Compound; System; Method; Remark; Smallest bond length d(Si–Ni) [Å]; Largest bond length d(Si–Ni) [Å]; Si–Si bond length [Å]
bare NiSi(010), in the setting Pnma, whose b is the shortest axis; "surface Si atom (bonded to 6 Ni and Si; 1.7 Å below the surface's top heavy atom; one of 8 alike)"; r2SCAN+rVV10; "the thin slab distorts; the surface is metastable, as it has a lower form"; 2.19; 2.35; 2.57